DFT results

1. lone Co ad-atom on Pt(100): r²SCAN+rVV10 (remark: this method missed its lab check on barriers) lowest hopping diffusion barrier 1.049 eV, exchange-mechanism migration barrier of the adatom at the surface 0.690 eV
2. single adsorbed magnesium atom on the uncovered (100) facet of c-TaN in its distorted geometry: rev-vdW-DF2 (remark: the same calculation in r2SCAN+rVV10 missed its lab check on barriers; a soft, vacancy-free slab, unlike the real crystal) lowest hopping diffusion barrier 0.262 eV, hopping diffusion barrier along the second easiest direction 0.328 eV
3. lone Bi ad-atom on Zn(0001): r²SCAN+rVV10 (remark: this method missed its lab check on barriers) lowest hopping diffusion barrier 0.105 eV
4. lone Mg ad-atom on Ag(100): DFT-PBEsol (remark: the same calculation in r2SCAN+rVV10 missed its lab check on barriers) lowest hopping diffusion barrier 0.392 eV, exchange-mechanism migration barrier of the adatom at the surface 0.639 eV
5. lone Fe ad-atom on W(211): r²SCAN+rVV10 (remark: this method missed its lab check on barriers; the slab's magnetism may be an artefact) lowest hopping diffusion barrier 0.577 eV, hopping diffusion barrier along the second easiest direction 1.627 eV, exchange-mechanism migration barrier of the adatom at the surface 2.173 eV
6. lone Hf ad-atom on Ti(0001): RPBE (remark: the same calculation in r2SCAN+rVV10 missed its lab check on barriers) lowest hopping diffusion barrier 0.028 eV
7. lone Mn adatom on an octahedrally coordinated (1T) ZrS2 monolayer: HSE06//r²SCAN+rVV10 (remark: the same calculation in r2SCAN+rVV10 missed its lab check on barriers; the program warned about an electronic state; may depend on the cell and k-mesh) lowest hopping diffusion barrier 0.595 eV
8. single W adatom on N-covered Ru(0001) (θ_N = 0.25 ML): RPBE (remark: not checked against measurements; the added element's arrangement is assumed) lowest hopping diffusion barrier 0.735 eV
9. lone Ir ad-atom on Hf(0001): RPBE (remark: the same calculation in r2SCAN+rVV10 missed its lab check on barriers; the slab's magnetism may be an artefact) lowest hopping diffusion barrier 0.387 eV
10. Cu adatom on monolayer WS2, biaxial tensile strain ε = 3%, single-adatom limit: DFT-PBEsol (remark: the same calculation in r2SCAN+rVV10 missed its lab check on barriers) lowest hopping diffusion barrier 0.298 eV
11. lone Os adatom on an octahedrally coordinated (1T) HfS2 monolayer: rev-vdW-DF2 (remark: the same calculation in r2SCAN+rVV10 missed its lab check on barriers; assumes that the spin changes freely along the path) lowest hopping diffusion barrier 0.563 eV
12. a single Cl adatom on bare RuAl(110): r²SCAN+rVV10 (remark: this method missed its lab check on barriers; the program warned about an electronic state; the slab's magnetism may be an artefact) lowest hopping diffusion barrier 0.262 eV